[r2SCAN on r2SCAN+rVV10 geometries] pristine Co(0001), reacted W(CO)6 (split into C5O5W (on Co) and CO (on Co)), adsorbed at an areal density of 1.19/nm² (remark: other products may be lower): work function after adsorption = 5.46 eV
[r2SCAN on r2SCAN+rVV10 geometries] Mo(110) with half a monolayer of O adsorbed at three-fold hollows in a (2×1) pattern, intact adsorbed Zr(NMe2)4, adsorbed at an areal density of 0.89/nm² (remark: partly dissociated, with a bond stretched by over 18%): work function after adsorption = 3.57 eV
[r2SCAN on r2SCAN+rVV10 geometries] pristine Ru(0001), intact adsorbed AlHMe2, adsorbed at an areal density of 0.99/nm² (remark: at best metastable, as a reacted form is lower): work function after adsorption = 4.25 eV
[r2SCAN on r2SCAN+rVV10 geometries] pristine Ir(111), reacted HCl (split into Cl (on Ir) and H (on Ir)), adsorbed at an areal density of 0.98/nm² (remark: other products may be lower): work function after adsorption = 5.36 eV
[r2SCAN on r2SCAN+rVV10 geometries] clean NiSi(010) slab (Miller indices referred to the Pnma cell with b shortest), reacted SiMeCl3 (split into CH3Cl2Si (on Ni and Si) and Cl (on Si)), adsorbed at an areal density of 0.89/nm² (remark: the thin slab distorts; the surface is metastable, as it has a lower form; other products may be lower): work function after adsorption = 4.61 eV
[r2SCAN on r2SCAN+rVV10 geometries] pristine W(110), reacted SiH4 (split into SiH3 (on W) and H (on W)), adsorbed at an areal density of 0.88/nm² (remark: other products may be lower): work function after adsorption = 4.72 eV
[r2SCAN on r2SCAN+rVV10 geometries] pristine Rh(111), reacted H2Se (split into Se (on Rh) and 2 × H (on Rh)), adsorbed at an areal density of 1.01/nm² (remark: other products may be lower): work function after adsorption = 5.10 eV
[r2SCAN on r2SCAN+rVV10 geometries] bare RuAl(110), reacted TiI4 (split into I3Ti (on Al and Ru) and I (on Al and Ru)), coverage 1.00 per nm² (remark: other products may be lower): work function after adsorption = 4.34 eV
[r2SCAN on r2SCAN+rVV10 geometries] clean TiN(100) surface, adsorbed product of the step SiMe2(NMe2)2 → SiMe2(NMe2)* + NMe2*, adsorbed at an areal density of 0.86/nm² (remark: the product may have lower forms): work function after adsorption = 2.93 eV
[r2SCAN on r2SCAN+rVV10 geometries] bare Cu(111), reacted POCl3 (split into Cl2OP (on Cu) and Cl (on Cu)), coverage 1.14 per nm² (remark: other products may be lower): work function after adsorption = 5.20 eV
[r2SCAN on r2SCAN+rVV10 geometries] clean (100) facet of the cubic polymorph of TaN (distorted structure), reacted SiMe3Cl (split into C3H9Si (on Ta) and Cl (on Ta)), adsorbed at an areal density of 0.65/nm² (remark: the thin slab distorts; the surface is metastable, as it has a lower form; other products may be lower): work function after adsorption = 3.75 eV
[r2SCAN on r2SCAN+rVV10 geometries] clean NiAl(110) surface, intact adsorbed MoCl5, adsorbed at an areal density of 1.08/nm² (remark: may be in another magnetic state): work function after adsorption = 5.89 eV